Computed values

Ag2CdSiSe4 in I-42m by r2SCAN -> lowest zone-center optical phonon frequency (negative if imaginary) 27.37 1/cm
NiCo2Pd in P4mm by PET-OMat-S (machine-learned potential) -> formation enthalpy 0.03 eV/atom
Cs₂GeHgSe₄ in I-4, No. 82 by HLE17 -> directionally averaged hole effective mass (harmonic mean) 1.677 m_0
Ge₄Hf₄SSe₃ in I4mm, No. 107 by PET-OMat-S (machine-learned potential) -> mean atomic volume 18.7 Å³ per atom
AlPdZr in P6₃/mmc, No. 194, at the lattice parameters of ZrNiAl by r2SCAN -> electronic DOS in a window of about ±0.2 eV centered on the Fermi energy 0.392 states/eV per atom, direction-averaged Drude plasma frequency 4.796 eV, ħω_p,ab 4.095 eV, ωp ∥ c 5.956 eV, ρ × λ (directional average) 13.43 10⁻¹⁶ Ω m², in-plane ρ0 × λ (⊥ c) 17.53 10⁻¹⁶ Ω m²
IrLaSb in I4₁md, No. 109 by r2SCAN+rVV10+SOC -> calculated band gap 0.00 eV
Ca2Sn3O8 in C2/m, at 15 GPa by r2SCAN -> lowest zone-center optical phonon frequency (negative if imaginary) 116.0 1/cm, ε∞ (isotropic average) 3.441, isotropically averaged refractive index n(λ → ∞) 1.855
IrPtRuTi in Pmmm, No. 47 by AM05 -> formation enthalpy -0.64 eV/atom
AlGa₃Sb₄ in Amm2, No. 38, ε = +2.4% along [001], all other strain components zero by LDA (remark: without LO-TO splitting) -> highest optical phonon frequency at Γ 319 1/cm
HgLi₂S₂Se₂Si in Fmm2, No. 42 by PBEsol -> bulk modulus K 40 GPa
Cu₂V₃ in I4/mmm, No. 139 by vdW-DF3-opt1 -> mean atomic volume 12.4 Å³ per atom
SrRuCdH6 in Cm by PBEsol (remark: doubtful: it relaxed to a cell whose proportions differ from the given one's by over 8%; without LO-TO splitting) -> highest optical phonon frequency at Γ 1854 1/cm
MoPt₃ in Pmmn, No. 59 by r2SCAN -> largest Pt–ligand distance in the first coordination shell 2.844 angstrom
Al4SbP3 in Amm2 by PET-OMat-S+D3(BJ) (machine-learned potential) -> formation enthalpy -0.39 eV/atom
InPdSb in P3m1, No. 156 by SevenNet-l3i5 (machine-learned potential) (remark: doubtful: it relaxed to a cell whose proportions differ from the given one's by over 8%; without LO-TO splitting) -> highest optical phonon frequency at Γ 161 1/cm
Cu₆TaVZn₄ in I4/mmm, No. 139, under an applied pressure of 15 GPa by r2SCAN -> unit-cell parameter a 3.651 angstrom, length of lattice vector c 21.25 angstrom, density 10.25 g cm⁻³, average nearest-neighbor distance ⟨dNN⟩ 2.509 angstrom, minimum first-shell coordination distance d_min of Cu 2.494 angstrom, largest Cu–ligand distance in the first coordination shell 2.641 angstrom